Compound, Space group, Case, Method, Remark, E_f [eV atom⁻¹]
MnZn3S2Te2, R-3m, -, GGA-PBEsol, -, -0.27
SrCd2Br6, No. 12, -, SevenNet-l3i5+D3(BJ) (machine-learned potential), -, -1.44
VNiSi3, P2/m, -, HSE06 hybrid DFT, doubtful: the cell isn't fully relaxed, -0.25
Ca2MoO5, No. 5, -, DFT-LDA, doubtful: it includes the strain energy of another functional's geometry, -2.98
Zn2HgS2Te, No. 119, -, PET-OMat-S (machine-learned potential), -, -0.44
CeNiSi, P63/mmc, -, GGA-PBEsol, -, -0.73
Hf6SnBi2, P-62m, P-62m order with 42% unlike pairs, rMS-RPBEl, doubtful: it includes the strain energy of another functional's geometry, -0.18
Ca2FeRh3, No. 166, -, GGA-PBEsol, not the ground state, -0.26
Ag2GeS2Te, No. 44, -, GGA-PBEsol, -, -0.16
Sr2La2ZnW2O12, No. 148, -, r2SCAN meta-GGA, -, -3.01
Sc3Au2Al2Zn2, No. 8, -, GGA-PBEsol, -, -0.62
Al4MnPd5, P4/mmm, -, HSE06 hybrid DFT, not the ground state, -0.99
Sc4SeS3, No. 65, -, optPBE-vdW, doubtful: it includes the strain energy of another functional's geometry, -1.94
Sn6GeSi5, P3m1, -, PET-OMat-S (machine-learned potential), -, 0.15
CuIn4, No. 229, -, PET-OMat-S (machine-learned potential), -, 0.09
CuTePSe, No. 160, -, HSE06 hybrid DFT, doubtful: it includes the strain energy of another functional's geometry, 0.06
SnC, No. 160, -, r2SCAN meta-GGA, -, 0.69
V2Pt6B, No. 225, -, OFR2, -, -0.33
Co2PtNi, No. 38, -, DFT-LDA, doubtful: it includes the strain energy of another functional's geometry, -0.04
Sn2ZnO2Cl2, No. 12, -, r2SCAN meta-GGA, doubtful: it includes the strain energy of another functional's geometry, -1.41
Sb2S2Se, No. 109, -, HSE06 hybrid DFT, doubtful: it includes the strain energy of another functional's geometry, -0.08
MgPb2Zn3Te6, P3m1, -, WC, doubtful: it includes the strain energy of another functional's geometry, -0.34
HfTiIr4Zn2, No. 107, -, GGA-PBEsol, -, -0.62
Ti2RuNiAs2, No. 122, -, GGA-PBEsol, -, -0.74